[PBEsol] monoclinic Ag₃Cu₄ (#8), (010)-oriented surface, 5.5 Å thick layer: surface energy γ = 1.50 J/m2
[GAM] tetragonal ScV₄Ru₅ (#123), (101)-oriented surface, 11.8 Å thick layer (remark: doubtful: it includes the strain energy of another functional's geometry): surface energy γ = 3.02 J/m2
[r2SCAN] tetragonal Ca₃Pd₂Ag (#123), (110)-oriented surface, 10.0 Å thick layer: surface energy γ = 0.71 J/m2
[PBEsol] CoPt3 (I4/mmm), (100) surface, 7.6 Å film: surface energy γ = 2.39 J/m2
[PET-OMat-S (machine-learned potential)] rhombohedral Bi₂AsTe (#166), (101̄0)-oriented surface, 5.2 Å thick layer: surface energy γ = 0.22 J/m2
[r2SCAN] Ag8Zn2Ga (C2/m), (001) surface, 12.2 Å film: surface energy γ = 1.14 J/m2
[HSE12] tetragonal Co₄Ga₃Ge (#123), (110)-oriented surface, 8.0 Å thick layer (remark: doubtful: it includes the strain energy of another functional's geometry): surface energy γ = 0.55 J/m2
[LDA] orthorhombic BaCu₂Te₂ (#62), (010)-oriented surface, 4.4 Å thick layer (remark: doubtful: it includes the strain energy of another functional's geometry): surface energy γ = 0.59 J/m2
[PET-OMAD-S (machine-learned potential)] tetragonal MgHfZrPd (#99), (110)-oriented surface, 6.9 Å thick layer: surface energy γ = 1.54 J/m2
[rev-vdW-DF2] orthorhombic La₂STe₂ (#36), (010)-oriented surface, 8.8 Å thick layer (remark: doubtful: it includes the strain energy of another functional's geometry): surface energy γ = 0.84 J/m2
[AM05] cubic HfNi₂Ga (#225), (110)-oriented surface, 8.5 Å thick layer (remark: doubtful: it includes the strain energy of another functional's geometry): surface energy γ = 2.06 J/m2
[r2SCAN] tetragonal FeSn₄ (#124), (101)-oriented surface, 8.5 Å thick layer (remark: doubtful: it includes the strain energy of another functional's geometry): surface energy γ = 0.41 J/m2